DFT-HSE06 predicts that K at the Sr position in CoRuSrAs₂ (I4̄m2) (1 out of 5) has a density of electronic states g(E) within roughly 0.4 eV on either side of the Fermi level of 0.244 states/eV per atom.

DFT-r2SCAN gives a (311)-oriented Ag surface (12.2 Å thick film) a surface energy of 1.08 J/m². Measurements on Ag (Fm-3m) find a mean surface energy of 1.14 J/m².

DFT-r2SCAN gives a neutral In vacancy in TaFe4In (F-43m) (24-atom cell) a density of electronic states g(E) within roughly 0.4 eV on either side of the Fermi level of 0.789 states/eV per atom, a spin polarization P close to the Fermi level of -27.13 %, a net μ_spin per cell of 31.79 μ_B and a max. atomic spin moment ms of 2.516 μ_B.

BEEF-vdW gives Sr2ScO3Cl (P4/nmm) (remark: doubtful: it includes the strain energy of another functional's geometry) a formation energy from the elements of -3.14 eV/atom.

DFT-PBEsol predicts that a neutral Sc-on-Ru antisite defect (site 2 of 3) in Ru₅VSc₄ (P4/mmm) (periodic cell with 40 atoms) has a density of electronic states g(E) within roughly 0.4 eV on either side of the Fermi level of 0.733 states/eV per atom.

PBEsol+SOC gives a (110)-oriented CmO₂ surface (Fm3̄m) (9.5 Å thick film) a max. atomic spin moment ms of 5.783 μ_B and a magnitude of the largest atomic orbital magnetic moment of 0.584 μ_B.

HSE06+D3(BJ) gives Cl at the S position (next to 2 Mo and 1 V) in VMo₂ZrS₈ (Pmm2) (1 out of 16) a density of electronic states g(E) within roughly 0.4 eV on either side of the Fermi level of 0.247 states/eV per atom.

DFT-HSE06 gives Co3NiP4 (Pm) a density of electronic states g(E) within roughly 0.4 eV on either side of the Fermi level of 0.322 states/eV per atom.